Computed values

Crystal & Symmetry & Method & Result \\
\hline
LuPaO4 & P4/mmm & r2SCAN & average net Bader charge per Lu atom 2.26 e; average net Bader charge per Pa atom 2.98 e; average net Bader charge per O atom -1.31 e \\
C4H6FN3Zn & I-42d & r2SCAN+rVV10 & number of electrons in occupied 3d states per Zn atom 10; centroid of the occupied Zn 3d PDOS (E$_{VBM}$ = 0) -3.89 eV; number of electrons in occupied 2p states per C atom 2.7; centroid of the occupied C 2p PDOS (E$_{VBM}$ = 0) -4.52 eV; number of electrons in occupied 2p states per N atom 3.6; centroid of the occupied N 2p PDOS (E$_{VBM}$ = 0) -3.91 eV \\
AgMgPuCl$_{6}$ & P-31c, no. 163 & r2SCAN+U & number of electrons in occupied 4d states per Ag atom 9.9; centroid of the occupied Ag 4d PDOS (E$_{VBM}$ = 0) -1.94 eV; number of electrons in occupied 6d states per Pu atom 1.8; number of electrons in occupied 5f states per Pu atom 5.2; centroid of the occupied Pu 5f PDOS (E$_{VBM}$ = 0) -0.59 eV; number of electrons in occupied 3p states per Cl atom 5.5 \\
Zr$_{5}$MnSb$_{3}$ & P-62m, no. 189 & r2SCAN & electronic density of states N(E$_{F}$) with SO coupling 0.57 per eV per atom \\
KSO$_{3}$Cl & Pnma, no. 62 & r2SCAN & electron effective mass along c 1.6 m0; effective mass of electrons along the crystallographic a axis 2.1 m0; electron mass parallel to the b-axis 2.3 m0 \\
K$_{6}$CoSe$_{4}$ & P6$_{3}$mc, no. 186 & r2SCAN+rVV10 & E$_{f}$ -1.2 eV/atom \\
Nb$_{2}$CP MAX phase & - & r2SCAN & bare conduction-electron plasma energy E$_{p}$ 5.13 eV; unscreened plasma energy (minimum over polarisation directions) 4.99 eV; lowest plasmon energy ħω_pl 22.07 eV; −ε$_{1}$/ε$_{2}$ at 633 nm 0.00; percentage of solar radiation absorbed by an opaque slab 42 %; visible transmittance T$_{vis}$ at a film thickness of 10 nm 25 % \\
YMn4P2 & P42/mnm & r2SCAN & bulk elastic modulus 88 GPa \\
Sc$_{4}$MgC$_{2}$Te & P-6m2, no. 187 & r2SCAN & calculated E$_{g}$ 0.0 eV \\
Pd$_{5}$BiSe & P4/mmm, no. 123 & r2SCAN & volume-normalised absorption cross-section of a small spherical particle in water over 400–700 nm 16 μm²/μm³; volume-normalised absorption cross-section of a small spherical particle in water over 700–1350 nm 4.7 μm²/μm³ \\
C$_{16}$H$_{12}$N$_{2}$O$_{5}$Zn & P2$_{1}$, no. 4 & r2SCAN+rVV10 shifted to the HSE06 gap & n (E ∥ b, λ = 589 nm) 1.67; refractive index at 589 nm at 31° to the c axis 1.93; real part of the refractive index at 589 nm with the electric field 28° off the a axis 2.13 \\
Bi$_{3}$Te$_{4}$ & Cmmm, no. 65 & r2SCAN+rVV10 & bulk elastic modulus 39 GPa \\